With PBE0-D3(BJ), we obtain for the gas-phase reaction In(dmap)3 + H2O → In(OH)(dmap)2 + Hdmap (dmap: 1-dimethylamino-2-propoxo) (remark: not checked against measurements; the saddle lies below the separated products; the reactants first form a complex; the barrier from the reactants' complex may be much higher) a single-step enthalpy barrier at 298 K from separated reactants of -16.9 kJ mol⁻¹ and an activation entropy ΔS‡ at 298 K and 1 bar, elementary step, referenced to the isolated reactants of -169 J/(mol K).

With RPBE-D3//r2SCAN+rVV10, we obtain for HBr adsorbate on a clean AlN(10-10) substrate (molecular adsorption, coverage 1.08 nm⁻²) (remark: not checked against measurements; at best metastable, as a reacted form is lower in r2SCAN+rVV10) an E_slab+ads − E_slab − E_ads,free of -0.69 eV.

With HSE06, we obtain for a vacant oxygen site in C-type scandium sesquioxide (ground-state configuration in each charge state) (remark: not checked against measurements) a lowest eigenvalue of the elastic dipole tensor in charge state 0 (positive for lattice expansion) of -0.3 eV, a middle principal value of the elastic dipole tensor P_ij at q = 0 (positive = expands the crystal) of -0.1 eV and a P_1 in the 0 charge state (elastic dipole principal values ordered P_1 ≥ P_2 ≥ P_3, positive for dilatation of the crystal) of 0.9 eV.

With harmonic transition-state theory on r2SCAN+rVV10//rev-vdW-DF2, we obtain for bond scission in Ta(NH2)F* to give TaF* and NH2* on the N-terminated ε-TaN(10-11) slab (remark: the same calculation in rev-vdW-DF2 missed its lab check on barriers) a log10 k_fwd (s⁻¹) at 200 °C of 5.6, a log10 k_fwd (s⁻¹) at 300 °C of 6.9, a log10 k_fwd (s⁻¹) at 400 °C of 7.8 and a log10(k_rev/s⁻¹) at 300 °C, per site at unit coverages of 6.4.

With ωB97X-D3(BJ), we obtain for gaseous LuMe2 (name: dimethyllutetium) a zero-point vibrational energy (ZPVE) of 1.798 eV.

With HSE06 on r2SCAN geometries, we obtain for a Zn atom (bonded to 4 O; to 3 O without the defect; 2.71 Å from the defect) at an O vacancy holding one H (charge -1; as H on metal; the missing O was bonded to 1 Ga and 2 Zn; nearest metals Zn at 1.8 Å, Zn at 2.1 Å, Zn at 2.7 Å, Zn at 2.7 Å and Ga at 2.9 Å) in amorphous Ga-Zn oxide (Ga:Zn = 1:5) (remark: such values missed their lab check; a learned potential made the glass; metals trap two of the electrons, and in HSE06 such forms are almost never as stable as charge +1) a nuclear quadrupole coupling constant C_Q of ⁶⁷Zn of 30.0 MHz.

Calculations on the intermediate in the aqueous cleavage of the Zn-O bond of Zn(OH)(H2O)2-OZn(OH)(H2O)2 (a cluster model of an oxide of In, Ga, Zn or Sn, such as IGZO or ITO) by HF2⁻ with NH4⁺ (3 further explicit waters, etchant at 1 mol/L, its parts already together, a path on which the metal first binds the new group; at this point: with the bond whole and a new group other than water on the metal) with B3LYP-D4/C-PCM yield a d(Zn–O) for the bond to the leaving group of 1.961 Å, a new Zn–F bond length of 1.977 Å and a bond angle between the newly attached and departing groups of 106 °.

Calculations on adsorbed CH3N(CH)CHCHNCH3 on Co/Si-terminated CoSi(100) with rev-vdW-DF2 (remark: this method missed its lab check) yield a ΔE_f (vs. CH4(g), NH3(g), H2(g)) of 4.82 eV.

With r²SCAN, we obtain for an O atom (bonded to 1 Ga and 3 Zn at 1.89 to 2.11 Å) in amorphous In-Ga-Zn oxide (In:Ga:Zn = 3:1:2) (defect-free, quenched sample 6) (remark: such values missed their lab check; a learned potential made the glass) an oxygen-17 quadrupolar coupling C_Q of -1.93 MHz and an asymmetry parameter η of the electric field gradient tensor of 0.47.

Calculations on the aqueous cleavage of the Si-Si bond of SiH3-SiH3 (a cluster model of silicon) by water (helped by ethylenediamine) (microsolvated by 3 extra waters, 1 mol/L etchant, associative route) with LC-ωPBE-D3(BJ)/SMD//B3LYP-D4 (remark: this method missed its lab check; the change with temperature is unreliable) yield a log10 k (Eyring, per bond, k in s⁻¹, 80 °C, 1 M etchant) of 0.1.

With r2SCAN+rVV10//rev-vdW-DF2, we obtain for the step from cyclo[C(C(CH3)2)CHCHC(CH3)CHCH]* and O* (initial state) to cyclo[C(C(CH2)(CH3))CHCHC(CH3)CHCH]* and OH* (final state) on the Ru(10-11) facet (remark: not checked against measurements) a reaction energy E_rxn, non-interacting separate adsorbates of -0.16 eV.

Calculations on SnO2 (P42/mnm) at a substitutional Ge doping level of 8.6×10²⁰/cm³ (3.12% of Sn positions) (neutral dopants in a periodic supercell, undoped r2SCAN lattice parameters, without SOC) with LAK on r2SCAN geometries (remark: not checked against measurements) yield a number of free carriers per dopant atom in the host bands of 0.00.

With optB88-vdW//rev-vdW-DF2, we obtain for the reaction Si2* → 2 Si* on Mo(110) (remark: not checked against measurements) a reaction energy E_rxn, non-interacting separate adsorbates of 0.02 eV.

Calculations on a freestanding (-111)-oriented monoclinic ZrO2 (P21/c) thin film with a thickness of 5 cation layers (clean film held at +1.5% biaxial lattice strain) with r2SCAN+rVV10 (remark: this method missed its lab check) yield a deviation of the cation interplanar spacing d_1,2 from its bulk value (planes indexed from the surface, averaged over the two film surfaces) of 0.3 % and a deviation of the cation interplanar spacing d_2,3 from its bulk value (planes indexed from the surface, averaged over the two film surfaces) of 0.0 %.

Calculations on an O vacancy in amorphous In-Ga oxide (In:Ga = 2:1) (180-atom sample no. 2, Fermi level at the conduction band minimum, against ½O2) with HSE06 (relaxed in HSE06) (remark: a learned potential made the glass; not checked against measurements; the highest saddle's energy is only estimated) yield a sum of the lowest formation energy and the long-range migration barrier, charge +2 of 3.01 eV.

Calculations on aqueous [MoO2(C6H5O2)2] (octahedral, singlet, ligand bound by 2 phenolic O and 2 phenolic OH, protonated at coordinated phenolic O ×2; ligand, in any protonation state: catecholate) with ωB97M-V/SMD//B3LYP-D4 with 12 explicit outer waters yield a total intrinsic atomic orbital (IAO) charge on the outer waters of 0.19 e.